| Formula | Symmetry | System | Method | Remark | Result | experiment |
|---|---|---|---|---|---|---|
| NaCa4B3N6 | R-3m | - | r2SCAN | - | formation energy -1.30 eV/atom | - |
| BaSb2Te4 | Pnma | neutral Sb vacancy, Sb-rich | r²SCAN+rVV10 | - | formation energy 1.17 eV | - |
| rhombohedral cesium germanium tribromide (11-20) | R3m | against: TiO2 | band alignment (HSE06, as a correction to r²SCAN+rVV10) | about 0.3 eV less on a face of like energy | barrier for holes from rutile TiO2 by HSE06 -3.27 eV; limiting barrier from rutile TiO2 by HSE06 -3.27 eV | - |
| BaZnBe2O4 (barium zinc beryllium oxide) | P-62c | - | HSE06 | - | calculated least direct gap 4.36 eV; calculated band gap with spin-orbit coupling 4.35 eV | - |
| B8SbAs7 | F-43m | - | r2SCAN | - | bulk modulus 134 GPa | - |
| KBa16Bi7In7IO48 | F-43m | - | r²SCANh | - | density 7.39 g/cm³; energy above competing phases 35 meV/atom | - |
| YZr2VO8 (yttrium zirconium vanadium oxide) | P2/c | (001) surface | r2SCAN | - | ionization potential 7.34 eV | - |
| fluorite europium difluoride (111) | - | - | the study of adsorption in HSE06 (starting from r²SCAN's structures) | - | adsorption energy of CO by HSE06 -0.14 eV | - |
| SnSi2O5 | P21/c | - | r2SCAN | - | volume 14.1 Å³/atom | - |
| Ni2CuSi | I4/mmm | (100) surface, no spin | PBEsol | - | surface energy 2.04 J/m2 | - |
| Zr2N2Po | C2/c | - | HSE06 | - | calculated band gap 0.92 eV | - |
| lanthanum hafnium oxide pyrochlore (211) | - | atoms: as cut, against: GaAs | r2SCAN | - | semilocal ionisation energy 5.55 eV; semilocal electron affinity 0.79 eV; barrier for electrons from GaAs without a hybrid 3.36 eV; barrier for holes from GaAs without a hybrid 0.44 eV; limiting barrier from GaAs without a hybrid 0.44 eV | - |
| KSc5Ir4Au2 | P4/mmm | - | PBEsol | - | shear modulus 48 GPa; Young's modulus 127 GPa | - |
| BaAu2GeSe4 | I222 | - | r²SCAN+rVV10 | - | energy of the cheapest swap of two unlike atoms 1.25 eV | - |
| full-Heusler Co2ZrSn | - | - | r2SCAN | - | density 8.87 g/cm³; energy above competing phases -39 meV/atom; cohesive energy 5.00 eV/atom; states at Fermi level 0.19 per eV per atom | density 8.99 g/cm³ (AlCu2Mn type, X-ray density) |
| tetragonal inverse spinel magnesium orthostannate | - | - | HSE06 | - | calculated least direct gap 4.90 eV; calculated band gap with spin-orbit coupling 4.79 eV | - |
| Li5Y5Al4Si2P4N20 | I-4 | - | HSE06 | - | calculated band gap 4.87 eV | - |
| LiMg4Be6AlH24 | Cm | - | r2SCAN | - | density 0.93 g/cm³; energy above competing phases 68 meV/atom; cohesive energy 2.63 eV/atom | - |
| Ir2Si3 | P63/mmc | - | r2SCAN | - | formation energy -0.57 eV/atom | - |
| Li3Ag9Te2 (lithium silver telluride) | P21/m | (102) surface | r2SCAN | - | surface energy 0.62 J/m2 | - |
| B2AsP | Pmc21 | - | r2SCAN | - | magnetic moment 0.00 μB/atom | - |
| barium metatantalate | Pmma | - | DD-r²SCANH with spin-orbit coupling | - | calculated band gap 4.82 eV | BaTa2O6 (orthorhombic): band gap 4.1 eV |
| LuNiGe (lutetium nickel germanide) | Pnma | - | r2SCAN | - | volume 16.6 Å³/atom | - |
| RbBiO3 (rubidium bismuth oxide) | Fd-3m | ion: O, by: vacancy, directions: 3 | r²SCAN (on a learned potential's structures, which DFT didn't relax again where its forces were small, with any size correction from that potential's own relaxations) | - | migration barrier for O by vacancies in all three directions 0.75 eV | - |